Compound	Space group	Case	Theory	Remark	Result
K2NiH4	I4/mmm	-	DFT (r2SCAN)	-	energy of formation -0.3 eV per atom
NbMoB₂	Amm2, No. 38	-	M06-SX	-	density of states within about 0.2 eV of the Fermi level 0.279 states/eV per atom; mean Fermi velocity 7.740 10⁵ m/s
titanium monoantimonide	P2₁3, No. 198	on the lattice of ZrSb	DFT-PBEsol	-	mean distance to the nearest neighbour 2.902 Å; mean distance from the Ti site to its 13 nearest neighbours 3.210 Å
MnPtCuAl	F4̄3m, No. 216	spins up-up-down-down	DFT (LDA)	doubtful	energy relative to the parallel start 78.01 meV per Mn atom
C₂₈H₂₆N₄S₄	P1̄, No. 2	at 1.5 GPa	HSE06+D3(BJ)	-	theoretical band gap 1.2 eV
O	P42/mnm	at 4 GPa	SOGGA	-	net moment 1.0 μB per atom
PtPd₅As	P4/mmm, No. 123	-1.5% biaxial strain in the (001) plane	DFT (r2SCAN)	-	lattice constant a 3.900 Å; lattice constant c 7.145 Å; density 12.26 g/cm³; mean distance to the nearest neighbour 2.555 Å; shortest distance from As to its first shell of neighbours 2.474 Å; longest distance from As to its first shell of neighbours 2.474 Å
CeNiSi	P6₃/mmc, No. 194	-	DFT-PBEsol	-	bulk modulus 113 GPa
SnF4	C2/c	-	r2SCAN+D3(BJ)	-	mean distance from the Sn site to its 4 nearest neighbours 2.015 Å
NiAgPd₂In₂	P3m1, No. 156	-2% biaxial strain in the (11-20) plane	hybrid DFT (HSE06)	-	density of states within about 0.2 eV of the Fermi level 0.328 states/eV per atom; energy relative to the unstrained cell 8.127 meV/atom; mean in-plane stress, positive in tension -4.652 GPa
ScPtCo2	P4/mmm	-	hybrid DFT (HSE06)	-	lowest optical phonon at the zone centre (negative if imaginary) 130.2 cm⁻¹
InGaAlP3	P3m1	-	DFT-PBEsol	-	mean electron mass 0.12 electron masses